diamond-cubic Ge (space group Fd-3m), Hg on Ge's site, at the measured lattice, charge 0, spin 1, about C3v symmetry, nucleus: Ge with 4 Ge at 2.44 to 2.46 Å, 4.01 Å from the atom with the most spin, mean of 6 alike by DD-PBE0 on HSE06 geometries (remark: the ground state is unsure; probably depends on the cell's size; sensitive to the k-mesh; the isotropic part lacks core polarization) => isotropic ⁷³Ge hyperfine coupling a -0.63 MHz, axial ⁷³Ge hyperfine coupling b (A∥ = a + 2b) -0.88 MHz
O vacancy in a-InGaZnO4, averaged over 6 sites with 2 Ga and 1 Zn around the O site by HSE06 (remark: a learned potential made the glass; not checked against measurements; the RPA puts such levels lower in energy; some of its traps are shallow in r2SCAN, and may ionise in a larger cell) => transition level below conduction band (+2/0, after any downhill hop at each charge) -0.31 eV
SiFN(CH3)2* → SiN(CH3)2* + F* on Si-terminated ZrSi2(021) (c < a < b) by harmonic transition-state theory on r2SCAN+rVV10//rev-vdW-DF2 (remark: the same calculation in rev-vdW-DF2 missed its lab check on barriers; the barrier may be too low, as DFT didn't follow the whole path) => log10 of the forward rate constant in s⁻¹ (200 °C) 6.4, log10 of the forward rate constant in s⁻¹ (300 °C) 7.6, log10 of the forward rate constant in s⁻¹ (400 °C) 8.5, log10 of the backward rate constant in s⁻¹ (300 °C, per site at unit coverages) 3.9
tetragonal tantalum monoarsenide (space group I41md), unsupported (001) film with a thickness of 0.59 nm, made, 4 atomic layers thick, inequivalent surfaces, Ta-terminated top covered by an ordered nitrogen overlayer at 8.4 atoms nm⁻² by PBEsol on rescaled r2SCAN geometries (remark: not checked against measurements) => adsorption energy per N atom (against ½ N2, negative if bound, without zero-point energy) -1.54 eV
zinc-blende ZnS(110), with one H2S for each top Zn, a third of them split into SH and H, C atom (in C2H6S; bonded to 2 H, C and S) of reacted EtSH (bonded to the surface, from which H2S came loose), coverage 0.82 per nm² by r2SCAN ΔSCF on r2SCAN+rVV10 geometries (remark: not checked against measurements; the surface is metastable, as it has a lower form; other products may be lower) => core-level C 1s binding-energy shift (relative to C bonded to 2 H, C and S in gaseous EtSH) -1.12 eV, initial-state part of the C 1s shift (relative to C bonded to 2 H, C and S in gaseous EtSH) 0.46 eV, final-state (screening) part of the C 1s shift (relative to C bonded to 2 H, C and S in gaseous EtSH) -1.58 eV
cubic elemental ruthenium (space group Fm-3m), compressed along the [111] axis, cell otherwise free to relax by r²SCAN => true compressive stress (at 0.8% compressive strain) 5.00 GPa, true compressive stress (at 2% compressive strain) 13.0 GPa, true compressive stress (at 4% compressive strain) 28.0 GPa
monoclinic zirconium oxide (space group P21/c), Cl on the O site, charge state 0, 3-fold coordinated O site, C1 symmetry by r²SCAN => mean distance from Cl to 2 Zr neighbours (for the defect's Cl) 2.437 Å, net spin moment 1 μB
AlN(10-10) + 4.3 F/nm² (adsorbed on the bare surface), surface unit cell of 0.93 nm² by r2SCAN+rVV10 (remark: a rebuilt layer, which a real surface needn't reach) => number of broken back bonds in the cell 4
amorphous In-Ga-Zn-O (In:Ga:Zn = 2:1:3), O atom (bonded to 2 In, 1 Ga and 1 Zn; 2.45 Å from the defect) at an O vacancy holding one H (charge -1; as H on metal; the missing O was bonded to 2 In, 1 Ga and 1 Zn; nearest metals In at 1.8 Å, In at 2.2 Å, Ga at 2.4 Å, Zn at 2.8 Å and Zn at 3.4 Å) by r²SCAN (remark: such values missed their lab check; a learned potential made the glass; it may ionize in a larger cell; metals trap two of the electrons, and in HSE06 such forms are almost never as stable as charge +1; includes a lasting rearrangement of the glass; the sign means little, as η is near 1) => quadrupole coupling C_Q of ¹⁷O -1.52 MHz, field-gradient asymmetry η 0.92
interstitial-type O defect near the boundary of non-crystalline Al2O3 on non-crystalline InGa3Zn2O8, on the a-InGa3Zn2O8 side, 0.2 Å from interface 1, bonds: 1 O at charge +2, 2 Ga and 2 Zn at charge -2 by HSE06 (remark: one site in one model; the glass itself may hold the carrier; the defect moves or rebonds away from this site; its depth differs with its charge; this method missed its lab check; includes rebonding) => mass-weighted displacement ΔQ between the charge states (0/-2) 20.9 amu^½ Å
gaseous CH2OMe, name: methoxymethyl radical by G0W0@ωB97X-D3(BJ)//ωB97X-D3(BJ) (remark: not checked against measurements) => binding energy of occupied level 7 (counted from the highest, with levels of like energy grouped) 16.4 eV, binding energy of occupied level 8 (counted from the highest, with levels of like energy grouped) 16.9 eV, binding energy of occupied level 9 (counted from the highest, with levels of like energy grouped) 17.2 eV, binding energy of occupied level 10 (counted from the highest, with levels of like energy grouped) 20.5 eV, binding energy of occupied level 11 (counted from the highest, with levels of like energy grouped) 21.2 eV, binding energy of occupied level 12 (counted from the highest, with levels of like energy grouped) 23.8 eV
amorphous In-Zn oxide (In:Zn = 2:1), O atom (bonded to 4 In; 3.95 Å from the defect) at an O vacancy holding one H (charge -1; as H on metal; the missing O was bonded to 2 In and 2 Zn; nearest metals Zn at 2.1 Å, Zn at 2.2 Å, In at 2.5 Å, In at 2.5 Å and In at 3.2 Å) by HSE06 on r2SCAN geometries (remark: such values missed their lab check; a learned potential made the glass; the structure isn't a minimum in HSE06; it may ionize in a larger cell; metals trap two of the electrons, and in HSE06 such forms are almost never as stable as charge +1; includes a lasting rearrangement of the glass) => quadrupole coupling C_Q of ¹⁷O 4.11 MHz
fluorine incorporated in place of oxygen in an amorphous Ga-Zn-O network (Ga-to-Zn ratio of 2 to 1), at an O site with original Ga–O bond lengths of 1.85, 1.90 and 1.90 Å by HISS (remark: a learned potential made the glass; not checked against measurements; one site in one model) => Fermi level, counted upwards from the conduction band minimum, at which the ion takes two electrons and parts into a neutral O vacancy and a distant ion (charge +1) -0.43 eV
aqueous Si–Ge hydrolysis (cluster: Si(GeH3)3-GeH3, model for: SiGe, reagent: H2O, assisting species: NH3), 1 M etchant, 3 more waters treated explicitly, associative channel by PBE0-D3(BJ)/SMD//B3LYP-D4 (remark: this method missed its lab check; the change with temperature is unreliable; ωB97M-V's barriers for Ge and SiGe are far above those from measured etch rates) => log10 of the Eyring rate per bond in s⁻¹ (80 °C, 1 mol/L of etchant) -1.7
OH-terminated α-cristobalite SiO2(101) with 4.9 OH nm⁻² as single silanols, reaction Zn-O-H* + Zr(NMe2)4 → Zn-O-Zr(NMe2)3* + HNMe2 (next cycle's ligand exchange; following O-H* + ZnMe2 → O-ZnMe* + CH4 and then O-ZnMe* + H2O → O-Zn(OH)* + CH4; the grafted Zn is bonded to one O and one OH of the surface), 1.63 nm² surface cell by r2SCAN+rVV10 => H-N distance at the transition state (a bond that the reaction forms) 1.43 Å, Zr-O distance at the transition state (a bond that the reaction forms) 2.14 Å, O-H distance at the transition state (a bond that the reaction breaks) 1.14 Å, Zr-N distance at the transition state (a bond that the reaction breaks) 2.24 Å, lower bound on the transition state's imaginary frequency 830 cm-1
amorphous Ga-Zn oxide (Ga:Zn = 1:1), O atom (bonded to 1 Ga and 3 Zn; 3.81 Å from the defect) at interstitial H (charge -1; as a hydroxyl; nearest metals Ga at 2.5 Å, Zn at 2.6 Å, Zn at 2.8 Å, Zn at 2.8 Å and Ga at 3.1 Å) by r²SCAN (remark: such values missed their lab check; a learned potential made the glass; metals trap two of the electrons; includes a lasting rearrangement of the glass) => quadrupole coupling C_Q of ¹⁷O 1.39 MHz, field-gradient asymmetry η 0.20
zinc-blende gallium monophosphide (space group F-43m), H interstitial complexed with Cd on the Ga site, charge -1, spin 1/2, about C3v symmetry, nucleus: Ga with 4 P at 2.33 to 2.37 Å, 7.75 Å from the atom with the most spin, mean of 3 alike by r2SCAN on HSE06 geometries (remark: this charge is never the stable one) => net spin on the atom (in its Voronoi cell) 0.009 electrons
Ge,Ce-codoped polar orthorhombic ZrO2 (Pca2₁) with 3.12% Ge and 3.12% Ce on the cation sites, mechanically free, single SQS configuration Zr30GeCeO64, uniform polarization flip, spacer layers turn polar and polar layers turn into spacers by HSE06 on r2SCAN+rVV10 geometries (remark: not checked against measurements) => switching barrier 22.9 meV per formula unit
the aqueous conversion of [Cr(C6H5O7)(OH)(H2O)2]⁻ (octahedral, quartet, ligand bound by 1 alcohol O and 2 carboxyl O, protonated at carboxyl O) to [Cr(C6H4O7)(H2O)3]⁻ (octahedral, quartet, ligand bound by 1 alcohol O and 2 carboxyl O), balanced by liquid water; ligand, in any protonation state: citrate by ωB97M-V/SMD//B3LYP-D4 with no outer waters (remark: not checked against measurements) => standard Gibbs energy change at 25 °C 17.5 kJ/mol
monoclinic hafnium dioxide, Ir interstitial, charge 0, spin 1/2, about C1 symmetry, nucleus: Hf with 7 O at 2.09 to 2.27 Å and 1 Ir at 2.55 Å, 2.55 Å from the atom with the most spin by r2SCAN on HSE06 geometries (remark: this charge is never the stable one) => net spin on the atom (in its Voronoi cell) 0.067 electrons
cubic rhodium monosilicide (space group P213), B20 structure, relaxed shear on (001) along [100] by r²SCAN => volume change (at 17.5% shear strain) 1.5 %, volume change (at 18.4% shear strain) 1.6 %, volume change (at 19.2% shear strain) 1.8 %, volume change (at 21% shear strain) 2.0 %
a single H adatom on bare NiSi(010), in the setting Pnma, whose b is the shortest axis by RPBE (remark: not checked against measurements; probably depends on the cell's size; the thin slab distorts; the surface is metastable, as it has a lower form) => adsorption energy from the free atom (negative if bound) -2.719 eV
non-crystalline In-Zn oxide of metal composition In:Zn = 1:2, O atom (bonded to 2 In and 2 Zn; 3.42 Å from the defect) at an O vacancy holding two H (charge 0; as two H on metals; the missing O was bonded to 2 In and 1 Zn; nearest metals Zn at 1.8 Å, In at 1.9 Å, In at 2.4 Å, In at 3.1 Å and Zn at 3.6 Å) by r²SCAN (remark: not checked against measurements; a learned potential made the glass; with the core hole its sign may differ) => initial-state O 1s binding-energy shift (relative to its element's mean in the defect-free film) 0.02 eV, initial-state O 1s binding-energy shift (relative to the same atom without the defect) -0.36 eV
rock salt GaN with Be on 4.17% of the cation sites and Ge on 4.17% of the cation sites, stress-free, one quasi-random Ga44Be2Ge2N48 cell by r2SCAN+rVV10 => mean Bader charge of Ga 1.76 e, mean Bader charge of Ge 2.13 e, mean Bader charge of Be 1.73 e, mean Bader charge of N -1.78 e
the reaction SiClN(CH3)2* → N(CH3)2* + SiCl* on Si-terminated HfSi(210) (axes b < c < a) by rev-vdW-DF2 => N-Si distance in the transition state (breaking bond) 2.81 Å, magnitude of the transition state's imaginary frequency (rigid slab) 80 cm-1, net Bader charge on the adsorbate in the transition state -0.92 e, zero-point correction to the forward barrier -0.07 eV
reaction Ru(acac)2(CO)2* → Ru(acac)(CO)2* + acac* on Ru/Si-terminated CsCl-type RuSi(110), acac: acetylacetonate by rev-vdW-DF2 (remark: DFT didn't follow the whole path) => zero-point correction to the forward barrier -0.08 eV
Si (space group Fd-3m), ordered alloy with C on 1 of 32 Si sites, neutral Si31C cell of symmetry I-43m by r²SCAN (remark: good to about 1 Å³) => volume change per C atom (from the pure host) -24.8 Å³
β-Si3N4 (0001) surface with NH2 and NH densities of 6.0 and 6.0 nm⁻², respectively, reaction N-H* + HfBr4 → N-HfBr3* + HBr (first ligand exchange), surface cell area 1.50 nm² by transition-state theory on rev-vdW-DF2//r2SCAN+rVV10 (remark: r2SCAN+rVV10 missed its lab check on barriers; a lower path may exist; the products lie above the transition state) => log10 of the rate constant of crossing the barrier in s⁻¹ (from the adsorbed state, 300 °C) 6.5, log10 of the rate constant of crossing the barrier in s⁻¹ (from the adsorbed state, 400 °C) 7.3
the reaction Ru(tmm)* → Ru(CH2C(CH)CH2)* + H* on Al/Ru-terminated RuAl(110), tmm: trimethylenemethane by harmonic transition-state theory on r2SCAN+rVV10//rev-vdW-DF2 (remark: the same calculation in rev-vdW-DF2 missed its lab check on barriers; the slab's lower magnetic state isn't used) => log10 of the forward rate constant in s⁻¹ (200 °C) 11.1, log10 of the forward rate constant in s⁻¹ (300 °C) 11.5, log10 of the forward rate constant in s⁻¹ (400 °C) 11.7, log10 of the backward rate constant in s⁻¹ (300 °C, per site at unit coverages) 8.2
the aqueous cleavage of the Si-Si bond of SiH(OSiH3)(SiH3)-SiH3 (a cluster model of silicon's native oxide) by HF with H3O⁺, 3 further explicit waters, etchant at 1 mol/L, its parts already together, direct path with no adduct by ωB97M-V/C-PCM//B3LYP-D4 (remark: this method missed its lab check) => Gibbs energy of the reactant complex relative to the separated reactants (25 °C) 38.6 kJ/mol, Gibbs energy of the transition state relative to the separated reactants (Si-F forms, Si-Si breaks and 4 H transfers, 25 °C) 158.1 kJ/mol, Gibbs energy of the product complex relative to the separated reactants (25 °C) -85.6 kJ/mol
hafnon (hafnium(IV) silicate), P on the Si site complexed with P on the Si site, charge -1, spin 1/2, about C1 symmetry, nucleus: O with 1 P at 1.74 Å and 2 Hf at 2.15 to 2.24 Å, 1.74 Å from the atom with the most spin by r2SCAN on HSE06 geometries (remark: this charge is never the stable one; in a test radical the isotropic part was over 25% off the all-electron value) => isotropic ¹⁷O hyperfine coupling a -77.9 MHz, axial ¹⁷O hyperfine coupling b (A∥ = a + 2b) -9.62 MHz
Hf2Si2O5N2 glass, reaction Hf-N + H2 → Hf-H + H-N of one molecule with one Hf-N bond, local geometry of one 2.01 Å bond selected for an energetically low transition state: target Hf linked to 3 O and 2 N, outgoing N to 4 Hf with back bonds at 96°, 103° and 151° to the reacting bond by PBE0-D3(BJ) on r2SCAN+rVV10 geometries (remark: a learned potential made the glass) => calculated gap of the cell at Γ (before the molecule comes) 4.85 eV, calculated gap of the cell at Γ (with the molecule beside it, before it reacts) 4.87 eV